trigonal Zn4SeSTe2 [P3m1], 1/1 SL by GLLB-SC → calculated band-gap energy 0.88 eV
4H-ZnSe [P63mc] by HSE06@PBE → calculated band-gap energy 2.42 eV [lab value: ZnSe (F-43m): band gap = 2.69 eV]